Task: estimate the r2SCAN meta-GGA result for Ag3AuCu2Ga4 in Amm2.
Answer: mean distance from Au to its 10 nearest neighbours 2.785 Å

Task: estimate the r2SCAN meta-GGA result for AgAu3Cu2Ga4 in Amm2.
Answer: mean distance from Au to its 10 nearest neighbours 2.793 Å